| Compound | Symmetry | experiment | Method | Shear modulus [GPa] | Young's modulus [GPa] | Poisson ratio | Density [g/cm³] | Hydrostatic bulk modulus [GPa] | Universal anisotropy index |
|---|---|---|---|---|---|---|---|---|---|
| SbBO3 | #9 | - | r²SCAN+rVV10 | 23.5 | 57.5 | 0.22 | 4.38 | 26.0 | 2.4 |
| GaPtRuHf | #119 | - | r²SCAN | 84.4 | 223 | 0.32 | 14.4 | 211 | 0.71 |
| α-europium(II) metaborate | - | density 4.61 g/cm³ | r²SCAN | 37.9 | 97.8 | 0.29 | 4.62 | 61.5 | 3.6 |
| Ti3FeIr2Ga2Al | Amm2 | - | r²SCAN | 85.6 | 221 | 0.29 | 9.41 | 175 | 0.06 |
| GaCuNi2 | #123 | - | r²SCAN | 81.7 | 214 | 0.31 | 9.20 | 189 | 1.4 |
| ZnAuSc2 | #123 | - | r²SCAN | 50.4 | 129 | 0.28 | 7.76 | 97.1 | 0.67 |
| IrNi2Ta | #63 | - | r²SCAN | 111 | 294 | 0.32 | 15.7 | 273 | 0.30 |
| Heusler LiNi2Ge | Fm-3m | - | r²SCAN | 44.7 | 122 | 0.36 | 7.38 | 148 | 13 |